Calculated properties

1. N₂TaV (Amm2, No. 38): rSCAN (remark: doubtful: it includes the strain energy of another functional's geometry) ΔEf -1.32 eV atom⁻¹